Computed values

Task: estimate the LDA result for hexagonal Ti4SeS (P-6m2) (remark: doubtful: the average over energy may be far from the value at the Fermi level itself, and can even change the other way).
Answer: density of states within about 0.2 eV of the Fermi energy 0.668 states/eV per atom

Task: estimate the rVV10 result for ZrTa3Si4Te4 (I4mm) (+1.2% biaxial strain in the (001) plane).
Answer: density of states within about 0.4 eV of the Fermi energy 0.401 states/eV per atom, strain energy E_s 3.719 meV/atom and mean biaxial stress (tension positive) 2.197 GPa

Task: estimate the r2SCAN result for cubic MgAu4Sn (F-43m).
Answer: density of states within about 0.4 eV of the Fermi energy 0.330 states/eV per atom and Γ-point frequency of the computational cell's topmost phonon branch 217.0 cm^-1

Task: estimate the r2SCAN result for rhombohedral Ca2LaTaO6 (R-3) (at p = 10 GPa).
Answer: volumetric strain -6.438 %

Q: What does PBEsol give for Cd2AsBr (I-42d)?
A: The mean atomic volume is 30.4 Å³/atom.

Task: estimate the r²SCAN+D3(BJ) result for rhombohedral Bi2Se2Te (R3m).
Answer: lowest optical phonon frequency at Γ (imaginary shown as negative) 38.36 cm^-1, orientation-averaged phonon thermal conductivity at 300 K 1.726 W/m·K, phonon thermal conductivity perpendicular to the c-axis at 300 K 2.219 W/m·K, phonon thermal conductivity along the c-axis at 300 K 0.741 W/m·K and lattice thermal conductivity (κ_xx + κ_yy + κ_zz)/3 at 300 K with one isotope per element 1.730 W/m·K
Experimentally, Bi2Se2Te (R-3m) has a thermal conductivity of 1.45 W/(m K) (n-type), a thermal conductivity of 1.45 W/(m K) (total, n-type) and a thermal conductivity of 1.45 W/(m K) (n-type, conductivity 8.3e4 S/m).

Task: estimate the SevenNet-l3i5+D3(BJ) (machine-learned potential) result for rhombohedral Ga7P5As2 (R3m).
Answer: B_0 74 GPa

Task: estimate the HSE06 result for Rh4Ni (I4/m).
Answer: formation energy from the elements 0.08 eV/atom

Task: estimate the PET-OMAD-S (machine-learned potential) result for trigonal ScLaAl2Si2 (P-3m1).
Answer: Voigt–Reuss–Hill shear modulus 42.28 GPa, isotropic Young's modulus in the Voigt–Reuss–Hill (VRH) scheme 107.9 GPa, C11 152.8 GPa, C12 72.18 GPa, C13 57.47 GPa and C33 84.84 GPa

Q: What does HSE06+D3(BJ) give for trigonal Ge3Ga3Sb3SeS2 (P31m) (uniaxially strained by +1% along [11-20]) (remark: without LO-TO splitting)?
A: The top zone-centre optical mode is 311 cm^-1.

Task: estimate the LC-ωPBE+SOC result for MgPb4Te3SSe (Cm).
Answer: mean atomic volume 30.9 Å³/atom

Task: estimate the r2SCAN result for trigonal VMn3Ge2C2 (P3m1).
Answer: mean atomic volume 11.3 Å³/atom

Q: What does PET-OMAD-S+D3(BJ) (machine-learned potential) give for tetragonal Al3PSb2 (I-4m2) (+1% isotropic strain within the (110) plane)?
A: The mean atomic volume is 25.4 Å³/atom.

Task: estimate the PET-OMAD-S (machine-learned potential) result for orthorhombic HfYB4 (Pmmm).
Answer: B_0 194 GPa

Task: estimate the LDA result for orthorhombic Mg2GeO4 (Cmc21).
Answer: hole effective mass (harmonic mean over directions) 1.746 mₑ

Q: What does PET-OMat-S (machine-learned potential) give for tetragonal MgZr4Cu (P4/mmm)?
A: The mean atomic volume is 21.3 Å³/atom.

Q: What does r2SCAN give for B3 CaSe?
A: The orientation-averaged phonon thermal conductivity at 300 K is 8.215 W/m·K and the lattice thermal conductivity (κ_xx + κ_yy + κ_zz)/3 at 300 K with one isotope per element is 8.473 W/m·K.

Task: estimate the r2SCAN result for CuNbO3 (R-3) (remark: doubtful: two programs disagree under PBEsol).
Answer: formation energy from the elements -2.12 eV/atom

Q: What does r2SCAN give for triclinic Mg4Cd2TeSe5 (P1) (uniaxially strained by +1% along [001]) (remark: without LO-TO splitting)?
A: The top zone-centre optical mode is 294 cm^-1.

Task: estimate the DD-r²SCANH result for monoclinic RbNaZnO2 (C2/c).
Answer: calculated electronic band gap 4.99 eV

Q: What does GFN1-xTB (tight binding) give for trigonal InGa2Al3P6 (P3m1)?
A: The mean atomic volume is 22.4 Å³/atom.

Task: estimate the LDA result for rhombohedral Mg3HgTe4 (R3m).
Answer: calculated minimum direct band gap 0.972 eV

Q: What does r2SCAN give for Ba3S2Se (P-3m1)?
A: The hole effective mass (harmonic mean over directions) is 0.675 mₑ, the Voigt–Reuss–Hill shear modulus is 24.83 GPa, the isotropic Young's modulus in the Voigt–Reuss–Hill (VRH) scheme is 62.37 GPa, the C11 is 73.67 GPa and the C12 is 23.53 GPa.

Task: estimate the PBEsol result for orthorhombic SrO2 (Cmcm) (+2% isotropic strain within the (001) plane).
Answer: lowest optical phonon frequency at Γ (imaginary shown as negative) 107.9 cm^-1, relative permittivity ε_r (electronic contribution, averaged over directions) 2.809 and long-wavelength index of refraction (isotropic average) 1.676

Q: What does r²SCAN+SOC give for orthorhombic SmIrPt (Imma) (at the lattice parameters of LaIrPt)?
A: The net spin moment is 1.84 Bohr magnetons per atom.

Task: estimate the r²SCAN+D3(BJ) result for triclinic K3ZnF6 (P-1) (+3% isotropic strain within the (001) plane) (remark: doubtful: a missing or small moment may come from starting with too little spin, or none).
Answer: calculated electronic band gap 0.00 eV

Task: estimate the AM05 result for cubic Mg3GaN (Pm-3m).
Answer: mean atomic volume 15.5 Å³/atom

Q: What does AM05 give for orthorhombic CdZn4STe4 (Imm2)?
A: The average electron effective mass is 0.09 mₑ.

Q: What does HSE06 give for orthorhombic Nb2VCu (Ama2) (remark: doubtful: it includes the strain energy of another functional's geometry)?
A: The formation energy from the elements is 0.06 eV/atom.

Q: What does r²SCAN+D4 give for monoclinic Cs5H3F2 (C2/m) (-2.4% isotropic strain within the (001) plane)?
A: The mean atomic volume is 28.4 Å³/atom.

Q: What does r²SCAN+D3(BJ)-ATM+SOC give for Ti3VC3N (Amm2)?
A: The formation energy from the elements is -1.19 eV/atom.

Q: What does r²SCAN+rVV10 give for rhombohedral CuInSiGeO6 (R3)?
A: The formation energy from the elements is -1.78 eV/atom.